DFT results

Crystal  Symmetry  Case  Method  Remark  Formation energy per atom [eV per atom]  expt.
MoSSe  P63mc  -  GGA-PBEsol  doubtful: it includes the strain energy of another functional's geometry  -0.81  -
Hf3C2  P6_3/mmc  -  LDA  doubtful: it includes the strain energy of another functional's geometry  -0.80  -
Sr2NbTiO6  P4/mmm  -  GGA-PBEsol  -  -3.15  -
TaCrN2  P4/mmm  -  revTPSS  -  -0.76  -
Cu2InGaO4  P-3m1  -  r²SCAN  -  -1.36  -
SrPbS3  R3m  -  PET-MAD-S 1.6 (machine-learned potential)  -  -0.92  -
CsZr2P2  I4/mmm  -  MS2  doubtful: it includes the strain energy of another functional's geometry  -0.84  -
MoTa3Co8  P3m1  -  MS2  doubtful: it includes the strain energy of another functional's geometry  -0.13  -
BiSbSe3  -  sheet  GGA-PBEsol  -  -0.29  -
rocksalt zirconium mononitride  -  -  LDA  doubtful: it includes the strain energy of another functional's geometry  -2.20  formation enthalpy = -87 kcal/mol (298 K)
Sn5ZnO6  Cm  -  GGA-PBEsol  -  -1.26  -
Ge3Si3N8  Pm  -  GGA-PBE  doubtful: it includes the strain energy of another functional's geometry  -0.47  -
K2ZnSiSe4  I-4  -  GGA-PBE  -  -0.88  -
MoAu7  Im-3m  -  r²SCAN  -  0.24  -
Ta3Mo3C4  P3m1  -  PET-OMat-S (machine-learned potential)  -  -0.31  -
CuAu  Pm-3m  -  GGA-PBE  doubtful: it includes the strain energy of another functional's geometry  -0.03  CuAu (phase not stated): formation enthalpy = -4.46 kcal/mol (298.15 K)